Computed values

Calculations on TaMo10(1 0 0) surface (C2/m) (5.6 Å slab) with r2SCAN meta-GGA yield a work function of 3.68 eV.
Calculations on a (11-20) surface slab of Co2NiSi3 (slab thickness ca. 8 Å, Miller indices {110} in the underlying cubic lattice, Ir substitution at the outermost Co positions) with DFT-LDA yield a work function of 4.93 eV.
Calculations on TiRuO4(0 0 1) surface (P2_1/c) (9.7 Å slab) with TM yield a work function of 5.57 eV.
With r2SCAN meta-GGA, we obtain for YNiP2(1 0 0) surface (I-4m2) (3.8 Å slab) a work function of 3.97 eV.
Calculations on SrNi2Ga2(0 0 1) surface (Fddd) (9.4 Å slab) with optPBE-vdW yield a work function of 3.80 eV.
With DFT (PBEsol), we obtain for Ag4Al7(0 0 1) surface (C2/m) (13.1 Å slab) a work function of 4.31 eV.
With r2SCAN+SOC, we obtain for Ca2PdCuAl4(0 1 0) surface (Amm2) (4.2 Å slab) a work function of 3.09 eV.
Calculations on NbMo4(1 0 0) surface (I4/m) (3.5 Å slab) with HISS yield a work function of 4.25 eV.
With r2SCAN meta-GGA, we obtain for Co3PtNi3(0001) surface (P6_3/m) (10.2 Å slab) a work function of 4.98 eV.
Calculations on Mo2PtC(10-10) surface (P-3m1) (10.0 Å slab) with DFT-LDA yield a work function of 4.52 eV.
Calculations on PtAu8Ag6(0001) surface (R-3) (11.6 Å slab) with r2SCAN+SOC yield a work function of 4.96 eV.
With mBEEF, we obtain for WTiSiC3(11-20) surface (P3m1) (9.5 Å slab) a work function of 4.25 eV.
With HSE06 hybrid DFT, we obtain for a (100) film of Pt4Ni5 (about 8 Å thick ({110} on the underlying cubic axes), with Co for the outermost Ni) (remark: doubtful: the cells may be in different spin or electronic states, so their differences needn't come from the stated change) a work function of 4.53 eV.
Calculations on IrCuZnGa(1 0 0) surface (I-4m2) (5.7 Å slab) with HSE12 yield a work function of 4.44 eV.
With HSE06 hybrid DFT, we obtain for YScIrZn(1 1 0) surface (F-43m) (4.7 Å slab) a work function of 3.12 eV.
Calculations on a (001) film of ZrMnGe (about 14 Å thick (on the ordered crystal's own axes), with Ti for the outermost Zr) with r2SCAN meta-GGA yield a work function of 4.10 eV.
Calculations on a Br atom occupying a S lattice site in a sheet of Mo2SSe2Te (Br doping level: 25%) with DFT-LDA (remark: doubtful) yield a work function of 3.92 eV.
Calculations on Ag2Zn3Ga2(1 0 0) surface (C2/m) (17.3 Å slab) with HSE06 hybrid DFT yield a work function of 4.20 eV.
Calculations on Ti2Ru5Al3(1 1 0) surface (P2/m) (8.3 Å slab) with DFT (PBEsol) yield a work function of 3.90 eV.
With BEEF-vdW, we obtain for Ti5WZn2(1 0 0) surface (I4/mmm) (4.5 Å slab) a work function of 4.31 eV.
With r2SCAN+D3(BJ)-ATM, we obtain for Ti3Mo5(0 1 0) surface (C2/m) (11.2 Å slab) a work function of 4.60 eV.
With DFT (PBEsol), we obtain for LaPtPdGa2(1 0 0) surface (P4/nmm) (6.5 Å slab) a work function of 3.84 eV.
With HSE06 hybrid DFT, we obtain for TaPd2(0 1 0) surface (Immm) (7.7 Å slab) a work function of 4.42 eV.
Calculations on TiRhPtAu(1 0 0) surface (I-4m2) (5.9 Å slab) with r2SCAN+SOC yield a work function of 4.69 eV.